Calculated properties

rhombohedral MgLaPt$_4$Al$_2$ (11$\bar{2}$0) (R$\bar{3}$m, #166) (6.4 Å film) was studied in hybrid DFT (HSE06) (remark: doubtful: it includes the strain energy of another functional's geometry), where its γ$_{surf}$ equals 1.35 J/m^2. Within DFT (PBEsol), the (100) surface of TbAgTe2 (P-421m) (13.9 Å film) (remark: not the ground state) is found to have an IP of 5.24 eV.